Relaxed structures from a DFT study of these cases:
- an O vacancy with Mg in place of Hf beside it near the interface of amorphous HfO2 on amorphous SiO2
- an O vacancy near the interface of amorphous HfO2 on amorphous SiO2

They can include metastable forms and reference structures, such as a clean host or a free molecule. Learned potentials proposed many of the starting structures, and made any amorphous part.

A periodic cell (Hf39MgO149Si35, charge +2, net moment 2 μB), relaxed in r2SCAN:
224
Lattice="11 0 0 0 11 0 0 0 24.3671" pbc="T T T"
O 7.017 3.668 0.092
Hf 8.024 7.346 0.119
Si 7.991 2.36 0.178
Hf 3.269 10.729 0.246
O 0.758 8.671 0.489
O 1.196 3.267 0.621
O 7.027 1.233 0.93
Hf 4.32 7.574 0.918
O 9.302 2.792 1.085
Hf 10.576 4.626 1.124
O 6.23 8.002 1.241
O 1.573 0.244 1.29
Hf 10.781 10.29 1.275
O 9.041 8.7 1.385
O 8.717 5.816 1.476
Hf 7.257 10.055 1.475
O 3.95 0.837 1.9
O 3.35 9.219 1.944
O 9.043 0.122 1.982
Hf 2.211 2.066 2.089
O 0.651 5.837 2.316
O 4.166 3.34 2.497
O 3.445 6.66 2.509
Hf 5.657 1.919 2.628
O 5.826 10.736 2.92
O 0.209 1.515 2.981
O 7.371 2.982 2.982
O 0.227 9.098 2.966
Hf 9.241 1.866 3.089
O 9.815 4.109 3.233
Hf 7.891 4.949 3.181
Hf 1.69 7.656 3.263
O 7.55 9.1 3.295
Hf 9.35 8.255 3.39
Hf 3.749 10.42 3.534
O 1.63 3.482 3.56
Hf 3.991 5.021 3.665
O 5.964 5.453 3.66
O 2.546 0.951 3.956
Hf 0.367 5.005 4.297
O 8.356 6.634 4.302
O 8.175 0.574 4.358
O 10.943 7.107 4.411
O 5.332 1.617 4.557
O 2.78 8.724 4.571
O 2.198 5.941 4.66
Hf 6.701 10.069 4.839
Hf 1.084 1.878 4.984
O 9.996 2.295 5.185
O 3.872 3.839 5.342
O 9.249 9.069 5.296
O 4.704 10.154 5.285
O 7.667 4.405 5.434
O 6.176 8.155 5.509
O 0.267 0.092 5.635
O 4.485 6.288 5.608
Hf 6.575 6.184 5.697
O 1.285 3.811 5.871
O 10.22 5.282 6.012
Hf 9.194 0.317 6.078
Hf 4.436 2.073 6.25
Hf 9.873 7.32 6.202
Hf 4.204 8.348 6.225
Hf 9.101 3.605 6.549
O 2.414 1.521 6.635
Hf 2.85 5.184 6.603
O 7.306 10.639 6.696
O 8.105 6.782 7.041
O 0.493 8.122 7.073
O 8.428 1.82 7.184
Hf 0.857 10.168 7.262
O 5.957 2.828 7.368
O 4.88 0.526 7.598
O 2.743 9.522 7.569
O 3.373 6.891 7.668
O 0.153 3.16 7.837
O 9.845 10.309 7.765
O 3.477 3.667 7.917
O 1.284 5.613 7.957
O 5.933 5.692 7.977
O 5.113 8.691 8.038
Hf 6.794 0.971 8.231
Hf 1.967 2.238 8.54
O 8.89 4.246 8.479
O 0.851 0.558 8.714
Hf 1.695 7.533 8.704
Hf 7.88 6.081 8.94
Hf 5.306 3.951 8.987
Hf 4.103 10.302 9.056
Hf 10.899 4.672 9.176
O 9.876 6.53 9.224
Hf 4.874 7.211 9.407
O 3.383 1.308 9.543
O 8.488 1.148 9.646
O 0.46 9.004 9.593
O 6.154 10.47 9.638
O 6.932 7.587 9.777
O 3.208 8.272 9.831
Hf 10.102 10.837 9.754
O 6.109 2.311 9.868
O 6.962 4.669 10.135
O 1.511 3.616 10.249
O 4.042 5.298 10.173
O 1.138 6.337 10.45
Hf 8.056 2.969 10.516
O 9.069 9.269 10.635
O 9.946 3.71 10.837
Hf 10.434 7.721 10.885
Hf 7.066 9.311 11.011
O 10.846 0.92 11.184
O 3.862 10.461 11.199
O 5.166 8.233 11.311
Mg 4.009 1.378 11.406
Hf 2.426 5.214 11.515
Hf 0.381 2.626 11.891
O 8.979 6.679 11.859
Si 4.182 9.227 12.173
O 7.463 10.889 12.153
O 2.453 2.128 12.314
O 7.742 2.514 12.41
O 0.421 7.842 12.548
O 5.477 1.582 12.786
O 0.99 4.474 12.947
Si 7.079 1.165 13.015
O 3.469 5.927 13.011
O 7.281 8.236 12.982
O 2.959 8.651 13.045
Si 8.419 7.082 13.306
O 5.253 9.776 13.323
Si 1.981 1.54 13.798
O 0.425 1.958 13.764
O 2.18 10.955 13.833
O 7.721 5.903 14.15
Si 0.095 7.683 14.118
Si 6.172 8.708 14.139
O 9.662 4.229 14.249
O 9.487 7.851 14.256
Si 2.347 9.445 14.339
Si 0.244 4.661 14.447
Si 4.319 6.08 14.384
O 5.347 7.358 14.387
O 7.389 0.951 14.571
O 5.07 4.652 14.604
O 0.471 6.237 14.707
O 2.884 2.244 14.903
O 0.952 8.828 14.858
Si 8.41 4.807 15.141
O 7.037 9.432 15.291
O 3.398 9.381 15.557
O 7.231 3.851 15.734
O 3.462 6.339 15.745
O 0.728 3.931 15.795
Si 7.658 10.894 15.763
Si 5.615 3.958 15.981
O 9.213 10.977 16.218
O 4.979 2.499 16.316
Si 3.422 2.061 16.418
O 9.145 5.493 16.398
O 0.311 1.492 16.847
O 3.085 0.574 16.917
O 6.844 0.317 17.078
Si 0.9 3.006 17.114
Si 3.356 10 17.054
O 5.075 4.883 17.214
Si 4.188 6.254 17.205
Si 10.008 0.712 17.444
O 2.502 2.992 17.374
O 5.289 7.415 17.45
O 4.769 9.894 17.739
Si 8.924 5.767 17.97
O 2.361 9.126 17.974
O 9.147 1.861 18.229
O 7.594 6.593 18.171
Si 6.171 10.417 18.223
O 3.071 6.52 18.344
O 0.151 3.538 18.454
O 10.182 6.612 18.496
Si 6.428 7.564 18.593
O 7.013 9.077 18.573
O 10.348 10.609 18.585
O 8.703 4.391 18.776
Si 2.581 7.919 19.046
Si 9.685 3.155 19.059
O 5.968 0.306 19.532
O 1.195 7.651 19.76
Si 10.655 7.268 19.883
O 5.893 7.136 20.066
Si 9.883 10.236 20.098
O 3.63 8.392 20.205
O 9.847 8.63 20.246
O 8.421 10.816 20.46
Si 7.01 0.546 20.721
O 9.674 2.9 20.675
O 7.188 2.134 20.84
O 10.449 6.176 21.075
Si 4.707 7.559 21.086
O 10.934 10.919 21.137
Si 8.369 2.881 21.64
O 3.931 6.279 21.712
O 7.827 4.347 22.046
O 6.326 10.988 22.07
O 5.384 8.498 22.252
Si 0.428 0.332 22.605
O 0.987 1.871 22.632
Si 10.665 6.564 22.631
O 1.047 7.476 22.576
O 5.191 4.211 22.674
O 2.586 4.106 22.815
Si 3.871 5.138 22.875
O 1.731 10.276 22.948
O 8.563 2.057 23.049
Si 6.103 9.729 23.019
Si 6.674 4.616 23.161
O 9.428 7.429 23.154
Si 1.96 2.803 23.549
Si 1.591 8.653 23.499
O 6.741 6.147 23.591
O 10.787 5.319 23.68
O 10.42 0.002 23.799
O 7.477 9.326 23.796
O 3.174 8.605 23.876
O 3.069 1.786 24.175
O 3.926 5.911 24.293
O 5.232 10.243 24.318

A periodic cell (Hf39MgO149Si35, charge -1, net moment 1 μB), relaxed in r2SCAN:
224
Lattice="11 0 0 0 11 0 0 0 24.3671" pbc="T T T"
O 6.958 3.588 0.084
Si 7.957 2.297 0.169
Hf 7.946 7.316 0.18
Hf 3.188 10.677 0.278
O 0.685 8.57 0.525
O 1.064 3.257 0.575
O 7.002 1.168 0.919
Hf 4.265 7.535 0.905
O 9.263 2.746 1.049
Hf 10.465 4.64 1.17
O 1.453 0.178 1.334
O 6.173 8.039 1.259
Hf 10.7 10.178 1.31
O 8.597 5.733 1.399
O 8.962 8.633 1.497
Hf 7.284 10.051 1.566
O 3.905 0.779 1.865
O 3.392 9.234 1.9
O 9.046 0.134 2.041
Hf 2.159 2.07 2.043
O 4.076 3.204 2.308
O 0.465 5.949 2.34
O 3.281 6.669 2.411
Hf 5.63 1.896 2.604
O 5.823 10.775 2.939
O 0.215 1.68 3.028
O 7.355 2.917 2.977
O 0.146 9.063 3.031
Hf 9.242 1.917 3.145
Hf 7.651 4.971 3.136
O 5.713 5.299 3.11
O 9.733 4.128 3.199
O 1.728 3.662 3.32
Hf 1.616 7.632 3.282
Hf 3.768 4.88 3.422
O 7.578 9.215 3.433
Hf 3.709 10.446 3.538
Hf 9.306 8.251 3.659
O 2.558 1.039 3.94
O 8.142 6.637 4.192
Hf 0.271 5.024 4.328
O 8.261 0.609 4.478
O 2.789 8.764 4.492
O 5.37 1.671 4.574
O 2.167 6.007 4.56
O 10.935 7.108 4.629
Hf 6.697 10.181 4.943
Hf 1.103 2.074 4.964
O 9.945 2.421 5.237
O 3.873 3.91 5.193
O 7.343 4.485 5.338
O 4.684 10.225 5.292
O 6.202 8.254 5.533
O 9.311 9.011 5.538
O 0.309 0.244 5.569
O 4.524 6.355 5.63
O 1.256 3.929 5.766
O 9.973 5.213 5.927
Hf 6.606 6.324 5.942
Hf 9.301 0.357 6.196
Hf 4.447 2.238 6.238
Hf 4.197 8.371 6.181
Hf 8.787 3.681 6.46
Hf 2.78 5.267 6.452
O 2.397 1.555 6.615
Hf 10.108 7.256 6.575
O 7.417 10.624 6.791
O 8.159 6.849 7.134
O 8.431 1.855 7.244
O 0.449 8.651 7.211
Hf 1.279 10.696 7.225
O 5.956 2.928 7.393
O 2.819 9.468 7.354
O 0.938 6.025 7.455
O 4.758 0.727 7.707
O 3.323 6.856 7.713
O 3.492 3.815 7.753
O 5.093 8.754 7.973
O 10.421 10.992 8.001
O 5.986 5.791 8.053
O 0.477 3.057 8.154
Hf 6.789 1.021 8.272
O 8.971 4.348 8.371
Hf 1.656 7.749 8.574
Hf 2.299 2.468 8.773
O 2.17 0.443 8.97
Hf 10.991 4.732 9.037
O 9.891 6.774 9.013
Hf 4.064 10.3 9.033
Hf 7.89 6.12 9.135
Hf 5.278 3.908 9.193
Hf 4.828 7.276 9.392
O 6.145 10.497 9.526
O 8.519 0.967 9.699
O 3.168 8.493 9.72
O 6.393 2.298 9.807
O 6.841 7.657 9.774
O 0.472 9.058 9.895
O 3.903 2.624 10.008
O 1.095 6.336 10.047
Hf 10.16 10.795 9.974
O 7.019 4.609 10.193
O 1.585 3.835 10.303
O 4.124 5.52 10.255
Hf 8.222 2.887 10.51
O 10.035 3.881 10.729
O 9.076 9.217 10.732
Hf 10.508 7.596 10.856
Hf 7.051 9.427 10.932
O 10.938 1.127 11.114
O 4.004 10.781 11.165
O 8.739 6.477 11.341
O 5.084 8.469 11.253
Hf 2.508 5.619 11.611
Mg 4.122 1.697 11.736
Hf 0.531 2.896 11.805
Si 4.185 9.507 12.152
O 7.259 10.897 12.19
O 8.047 2.396 12.345
O 0.856 7.043 12.357
O 2.296 1.876 12.46
O 7.226 8.104 12.794
O 2.779 9.125 12.85
Si 8.345 6.896 12.854
Si 7.02 1.288 13.015
O 5.535 1.811 12.968
O 0.946 4.51 13.014
O 3.522 6.276 13.193
O 9.696 7.666 13.358
O 5.198 9.696 13.449
Si 0.212 7.198 13.85
Si 1.706 1.501 13.932
O 0.348 2.409 13.942
O 7.829 5.776 13.871
Si 6.283 8.671 14.065
O 1.314 10.945 14.057
Si 2.026 9.516 14.234
O 7.58 0.99 14.531
Si 0.184 4.254 14.522
Si 4.378 6.208 14.533
O 9.55 3.996 14.574
O 5.564 7.341 14.606
O 0.88 8.453 14.589
O 4.957 4.692 14.675
O 0.175 5.939 14.803
O 2.787 1.886 15.043
Si 8.325 4.859 15.137
O 7.324 9.393 15.071
O 3.072 9.546 15.454
Si 7.864 10.858 15.611
O 7.144 3.922 15.74
O 3.569 6.475 15.933
O 0.75 3.881 16.022
Si 5.542 3.905 15.97
O 9.421 10.895 16.108
O 4.998 2.401 16.232
O 8.75 5.867 16.345
Si 3.482 1.908 16.495
O 0.479 1.358 16.909
O 7.085 0.137 16.997
Si 3.46 9.904 16.966
O 3.335 0.483 17.22
Si 1.013 2.883 17.249
O 5.018 9.617 17.182
O 4.975 4.697 17.288
Si 10.133 0.582 17.397
Si 4.254 6.147 17.369
O 2.62 2.887 17.458
O 5.484 7.133 17.69
Si 8.957 5.758 17.94
O 2.604 9.023 18.01
Si 6.256 10.212 18
O 9.238 1.705 18.175
O 8.873 4.225 18.404
O 10.311 6.496 18.424
O 3.156 6.432 18.526
O 10.428 10.467 18.543
O 0.288 3.289 18.649
O 7.068 8.934 18.585
O 7.786 6.45 18.765
Si 6.548 7.425 18.85
Si 9.723 3.014 19.004
Si 2.651 7.862 19.138
O 5.903 0.125 19.286
O 1.199 7.663 19.746
Si 10.671 7.197 19.838
Si 9.857 10.141 20.031
O 9.806 8.534 20.169
O 5.925 7.15 20.313
O 3.636 8.362 20.343
O 8.383 10.752 20.265
Si 6.915 0.366 20.523
O 9.477 2.852 20.607
O 7.034 1.952 20.773
O 10.414 6.137 21.051
O 10.825 10.829 21.143
Si 4.665 7.494 21.256
Si 8.18 2.759 21.581
O 3.839 6.188 21.739
O 6.263 10.678 21.815
O 7.624 4.223 21.975
O 5.301 8.331 22.505
Si 0.309 0.246 22.623
O 0.848 1.795 22.617
Si 10.545 6.544 22.627
O 0.922 7.471 22.562
O 5.082 4.131 22.732
O 2.472 4.031 22.783
Si 3.757 5.05 22.912
O 8.439 1.974 23
Si 6.05 9.681 23.038
O 1.622 10.211 22.962
O 9.29 7.408 23.121
Si 6.577 4.548 23.183
Si 1.809 2.749 23.54
Si 1.498 8.598 23.524
O 6.683 6.076 23.617
O 10.678 5.317 23.681
O 10.306 10.893 23.81
O 3.077 8.539 23.885
O 7.418 9.363 23.857
O 2.913 1.741 24.18
O 5.106 10.364 24.159
O 3.815 5.838 24.311

A periodic cell (Hf39MgO149Si35, charge +2), relaxed in r2SCAN:
224
Lattice="11 0 0 0 11 0 0 0 24.3671" pbc="T T T"
O 6.894 3.597 0.116
Si 7.905 2.312 0.161
Hf 7.924 7.313 0.158
Hf 3.146 10.68 0.258
O 0.617 8.581 0.505
O 1.057 3.257 0.656
O 6.951 1.177 0.924
Hf 4.24 7.556 0.907
O 9.22 2.757 1.05
Hf 10.43 4.629 1.139
O 1.446 0.168 1.349
O 6.149 8.038 1.304
Hf 10.665 10.184 1.3
O 8.595 5.732 1.422
O 8.935 8.633 1.503
Hf 7.219 10.026 1.529
O 3.862 0.779 1.881
O 3.291 9.197 1.948
O 8.989 0.126 2.037
Hf 2.11 2.027 2.072
O 3.999 3.22 2.377
O 0.471 5.873 2.397
O 3.284 6.657 2.458
Hf 5.593 1.895 2.554
O 5.776 10.77 2.922
O 0.175 1.592 3.035
O 7.318 2.909 2.973
O 0.151 9.037 3.029
Hf 9.213 1.886 3.115
Hf 7.677 4.932 3.124
O 9.709 4.095 3.221
O 5.743 5.319 3.182
Hf 1.627 7.623 3.315
O 7.571 9.245 3.44
Hf 3.837 4.916 3.464
Hf 3.687 10.415 3.526
O 1.611 3.535 3.62
Hf 9.294 8.269 3.617
O 2.527 0.976 3.951
O 8.139 6.642 4.209
Hf 0.236 4.986 4.312
O 8.288 0.642 4.513
O 5.424 1.641 4.56
O 2.163 5.911 4.639
O 10.93 7.085 4.604
O 2.791 8.713 4.579
Hf 6.663 10.265 4.881
Hf 1.083 1.96 4.978
O 3.9 3.9 5.231
O 10.001 2.425 5.299
O 4.642 10.259 5.315
O 7.403 4.474 5.361
O 9.331 8.999 5.536
O 0.31 0.149 5.557
O 4.608 6.371 5.616
O 6.223 8.32 5.559
Hf 6.731 6.379 5.846
O 10.046 5.167 5.967
O 1.311 3.805 6.149
Hf 9.31 0.315 6.232
Hf 4.523 2.228 6.205
Hf 4.246 8.407 6.19
Hf 8.811 3.632 6.507
Hf 2.959 5.335 6.503
Hf 10.147 7.3 6.506
O 2.438 1.5 6.608
O 7.376 10.653 6.726
O 8.238 6.823 7.129
O 0.453 8.679 7.191
Hf 1.323 10.689 7.22
O 8.551 1.802 7.379
O 6.071 2.878 7.365
O 0.84 3.433 7.493
O 1.059 6.084 7.455
O 2.816 9.405 7.525
O 3.455 6.918 7.714
O 4.697 0.784 7.784
O 3.679 3.87 7.771
O 10.555 0.097 8.025
O 5.114 8.879 8.017
O 6.093 5.794 8.103
Hf 6.801 0.88 8.286
O 9.147 4.338 8.411
Hf 1.7 7.77 8.525
Hf 2.551 2.438 8.746
O 2.177 0.47 9.027
Hf 0.115 4.841 9.011
O 10.037 6.781 9.05
Hf 5.546 3.879 9.132
Hf 4.033 10.335 9.118
Hf 8.033 6.163 9.162
Hf 5.082 7.314 9.293
O 8.319 10.758 9.37
O 7.068 7.802 9.648
O 6.889 2.33 9.705
O 5.933 10.687 9.695
O 1.336 3.424 9.943
O 3.188 8.253 9.947
O 0.549 9.047 9.87
O 4.141 2.65 9.963
Hf 10.177 10.769 9.966
O 1.296 6.329 10.076
O 7.114 4.709 10.246
O 4.238 5.772 10.343
O 10.1 1.651 10.672
Hf 8.455 3.119 10.689
O 10.149 4.309 10.825
Hf 7.287 9.615 10.825
Hf 10.525 7.609 10.909
O 5.266 8.593 11.134
O 9.357 9.243 11.099
O 3.847 10.795 11.223
O 8.737 6.562 11.348
Hf 2.846 6.766 11.459
Mg 4.179 1.744 11.722
Hf 0.432 2.9 11.85
O 7.392 0.054 12.12
Si 4.353 9.546 12.09
O 2.331 2.091 12.237
O 0.884 7.044 12.387
O 8.068 2.591 12.475
O 3.055 8.677 12.69
O 7.27 8.183 12.786
O 5.581 1.851 12.92
Si 8.324 6.928 12.879
Si 7.077 1.377 13.042
O 3.437 6.151 13.214
O 0.209 1.523 13.328
O 0.674 4.179 13.336
O 9.707 7.607 13.425
O 5.264 9.793 13.411
Si 1.78 1.365 13.623
O 2.232 10.825 13.653
O 7.784 5.791 13.871
Si 0.232 7.295 13.884
Si 6.288 8.688 14.044
Si 2.349 9.311 14.096
O 0.922 8.648 14.39
Si 4.362 6.168 14.525
O 5.49 7.36 14.464
O 7.543 0.985 14.556
O 4.974 4.679 14.625
O 9.507 4.11 14.786
Si 0.079 4.501 14.798
O 2.49 2.07 14.879
O 0.305 6.122 14.947
O 7.261 9.384 15.113
Si 8.191 4.919 15.218
O 3.271 9.112 15.375
Si 7.775 10.857 15.661
O 7.068 3.896 15.768
Si 5.454 3.838 15.931
O 3.581 6.418 15.93
O 4.851 2.338 16.015
O 0.665 3.861 16.143
O 9.313 10.853 16.181
Si 3.329 1.847 16.253
O 8.567 5.971 16.402
O 3.187 0.319 16.715
O 0.369 1.302 16.912
Si 3.429 9.75 16.863
O 6.936 0.135 17.013
Si 0.962 2.778 17.306
O 4.863 4.575 17.265
O 2.571 2.699 17.406
Si 4.257 6.077 17.372
O 4.925 9.551 17.352
Si 10.037 0.546 17.457
O 5.554 6.996 17.643
O 2.483 8.983 17.919
Si 8.9 5.778 17.981
Si 6.207 10.174 18.067
O 9.162 1.678 18.244
O 8.923 4.216 18.33
O 10.258 6.538 18.408
O 3.173 6.44 18.515
O 7.061 8.887 18.572
O 10.34 10.434 18.599
O 0.285 3.182 18.724
O 7.77 6.393 18.92
Si 6.532 7.38 18.861
Si 9.694 3 19.027
Si 2.602 7.861 19.093
O 5.867 0.063 19.369
O 1.17 7.631 19.73
Si 10.639 7.193 19.84
Si 9.796 10.123 20.096
O 5.833 7.161 20.299
O 3.566 8.399 20.304
O 9.792 8.517 20.253
O 8.317 10.701 20.381
Si 6.866 0.37 20.595
O 9.422 2.911 20.629
O 6.996 1.965 20.774
O 10.406 6.106 21.041
Si 4.58 7.529 21.229
O 10.777 10.856 21.176
Si 8.123 2.788 21.584
O 3.76 6.235 21.762
O 6.185 10.783 21.935
O 7.562 4.244 22.008
O 5.228 8.37 22.483
Si 0.268 0.281 22.64
Si 10.542 6.521 22.605
O 0.906 7.466 22.559
O 0.805 1.829 22.67
O 2.415 4.066 22.84
O 5.014 4.164 22.758
Si 3.697 5.094 22.926
O 8.389 1.995 23.005
O 1.583 10.238 22.984
O 9.278 7.357 23.131
Si 5.998 9.679 23.061
Si 6.511 4.561 23.205
Si 1.453 8.61 23.515
Si 1.782 2.77 23.577
O 10.686 5.301 23.683
O 6.623 6.085 23.669
O 7.388 9.325 23.845
O 10.274 10.935 23.843
O 3.03 8.571 23.908
O 2.884 1.748 24.213
O 3.766 5.874 24.338
O 5.107 10.277 24.295

A periodic cell (Hf39MgO149Si35, charge +1, net moment 1 μB), relaxed in r2SCAN:
224
Lattice="11 0 0 0 11 0 0 0 24.3671" pbc="T T T"
O 7.019 3.669 0.071
Hf 8.029 7.346 0.126
Si 7.983 2.353 0.163
Hf 3.297 10.756 0.224
O 0.746 8.731 0.535
O 1.203 3.262 0.617
O 7.01 1.237 0.912
Hf 4.308 7.59 0.919
O 9.296 2.782 1.063
Hf 10.568 4.615 1.129
O 6.223 8.005 1.219
O 1.62 0.261 1.261
O 9.023 8.701 1.393
Hf 10.805 10.383 1.374
O 8.722 5.817 1.477
Hf 7.248 10.054 1.472
O 3.963 0.861 1.884
O 3.393 9.245 1.927
O 8.993 0.12 2
Hf 2.213 2.069 2.093
O 0.659 5.809 2.313
O 4.146 3.359 2.508
O 3.432 6.671 2.505
Hf 5.644 1.931 2.626
O 0.163 1.389 2.909
O 5.826 10.748 2.919
O 7.362 2.985 2.968
O 0.218 9.112 2.996
Hf 9.224 1.857 3.105
O 9.81 4.091 3.218
Hf 7.889 4.948 3.197
Hf 1.662 7.644 3.274
O 7.53 9.102 3.3
Hf 9.333 8.26 3.392
Hf 3.756 10.421 3.533
O 1.55 3.403 3.551
O 5.969 5.482 3.634
Hf 4.011 5.051 3.678
O 2.516 0.921 3.919
Hf 0.371 4.97 4.302
O 8.348 6.648 4.305
O 8.175 0.572 4.387
O 10.935 7.092 4.391
O 5.316 1.62 4.546
O 2.79 8.711 4.547
O 2.196 5.917 4.66
Hf 6.685 10.082 4.848
Hf 1.086 1.839 5.002
O 10.01 2.266 5.152
O 3.86 3.834 5.328
O 9.247 9.065 5.296
O 4.688 10.171 5.303
O 7.667 4.417 5.39
O 6.158 8.162 5.498
O 4.496 6.27 5.607
O 0.269 0.033 5.653
Hf 6.587 6.202 5.71
O 1.273 3.789 5.908
O 10.202 5.279 5.972
Hf 9.201 0.265 6.104
Hf 9.863 7.305 6.202
Hf 4.19 8.346 6.237
Hf 4.454 2.092 6.263
Hf 9.094 3.591 6.529
O 2.43 1.538 6.586
Hf 2.84 5.153 6.609
O 7.284 10.652 6.695
O 8.094 6.815 7.049
O 0.504 8.049 7.08
O 8.491 1.791 7.216
O 5.999 2.876 7.317
Hf 0.839 10.098 7.292
O 2.755 9.544 7.548
O 3.347 6.885 7.632
O 4.881 0.602 7.669
O 0.079 3.187 7.738
O 9.777 10.182 7.801
O 3.503 3.607 7.926
O 1.301 5.552 7.987
O 5.945 5.715 7.995
O 5.116 8.663 8.038
Hf 6.83 1.014 8.257
O 8.891 4.355 8.356
O 0.607 0.688 8.483
Hf 1.888 2.275 8.477
Hf 1.703 7.461 8.732
Hf 5.347 3.965 8.989
Hf 7.885 6.086 8.965
Hf 4.137 10.301 9.066
Hf 10.826 4.662 9.183
O 9.891 6.566 9.23
Hf 4.891 7.203 9.44
O 2.994 1.011 9.482
O 0.526 9.033 9.566
O 6.182 10.481 9.635
O 8.504 1.163 9.726
Hf 10.089 10.917 9.72
O 6.158 2.319 9.772
O 6.95 7.607 9.806
O 3.214 8.229 9.816
O 1.405 3.574 10.179
O 6.976 4.675 10.169
O 4.028 5.276 10.158
O 1.146 6.292 10.502
O 9.106 9.324 10.645
Hf 7.87 2.893 10.82
O 9.806 3.773 10.777
Hf 10.446 7.771 10.863
O 0.329 0.841 11.038
Hf 7.089 9.364 11.024
O 3.791 10.399 11.203
Mg 2.306 0.609 11.299
O 5.178 8.251 11.325
Hf 2.392 5.034 11.494
O 9.021 6.708 11.876
Hf 0.004 2.575 12.023
Si 4.201 9.223 12.208
O 7.449 10.866 12.236
O 9.133 1.846 12.366
O 2.288 2.267 12.371
O 6.814 2.464 12.455
O 0.4 7.989 12.534
O 0.847 4.427 12.911
Si 7.736 1.245 13.006
O 3.398 5.876 13.004
O 7.271 8.239 12.972
O 2.971 8.653 13.095
Si 8.419 7.11 13.302
O 5.244 9.795 13.351
O 2.009 10.977 13.463
Si 1.888 1.594 13.813
O 0.335 1.96 13.927
Si 0.079 7.737 14.091
Si 6.184 8.738 14.135
O 7.702 5.946 14.156
Si 2.253 9.562 14.245
O 9.604 4.252 14.261
O 9.473 7.883 14.267
Si 0.189 4.69 14.421
Si 4.273 6.115 14.356
O 5.321 7.394 14.385
O 7.689 0.996 14.595
O 5.031 4.694 14.611
O 0.459 6.27 14.631
O 0.921 8.884 14.851
O 2.863 1.954 15.007
Si 8.374 4.857 15.158
O 7.103 9.464 15.256
O 3.223 9.81 15.487
O 3.434 6.403 15.735
Si 7.817 10.88 15.748
O 7.2 3.913 15.766
O 0.698 3.986 15.779
Si 5.581 3.994 15.974
O 9.37 10.878 16.247
O 4.973 2.525 16.308
O 9.146 5.539 16.397
Si 3.432 2.071 16.515
O 0.391 1.515 16.87
O 7.034 0.319 17.082
Si 0.905 3.065 17.096
Si 3.393 10.126 17.055
O 5.018 4.896 17.214
Si 4.136 6.265 17.202
O 3.171 0.697 17.309
O 2.511 3.127 17.324
O 4.924 9.902 17.377
Si 10.101 0.7 17.455
O 5.234 7.409 17.514
Si 8.916 5.777 17.973
O 2.49 9.149 17.957
Si 6.224 10.403 18.121
O 9.195 1.855 18.183
O 7.563 6.568 18.165
O 3.006 6.514 18.337
O 0.152 3.572 18.446
O 10.162 6.63 18.517
Si 6.409 7.542 18.616
O 6.995 9.05 18.573
O 10.448 10.643 18.638
O 8.7 4.383 18.75
Si 9.686 3.151 19.034
Si 2.598 7.938 19.035
O 5.917 0.27 19.436
O 1.181 7.753 19.724
Si 10.659 7.303 19.888
O 5.914 7.114 20.102
Si 9.875 10.255 20.11
O 3.659 8.382 20.192
O 9.825 8.647 20.254
O 8.386 10.825 20.356
Si 6.959 0.517 20.637
O 9.633 2.874 20.645
O 7.139 2.103 20.793
O 10.498 6.202 21.076
Si 4.711 7.541 21.101
O 10.852 10.932 21.213
Si 8.32 2.848 21.604
O 3.907 6.269 21.698
O 7.787 4.319 22
O 6.3 10.926 21.981
O 5.37 8.465 22.281
O 0.963 1.89 22.635
Si 10.674 6.576 22.646
O 1.041 7.507 22.616
Si 0.395 0.355 22.66
O 5.176 4.217 22.676
O 2.568 4.119 22.806
Si 3.855 5.142 22.876
O 8.519 2.035 23.018
Si 6.112 9.715 23.001
O 1.704 10.3 22.958
Si 6.668 4.614 23.145
O 9.421 7.428 23.145
Si 1.959 2.808 23.544
Si 1.567 8.693 23.542
O 6.759 6.144 23.57
O 10.789 5.323 23.682
O 7.487 9.326 23.774
O 10.415 0.056 23.88
O 3.16 8.633 23.88
O 3.093 1.794 24.119
O 3.913 5.927 24.284
O 5.255 10.264 24.29
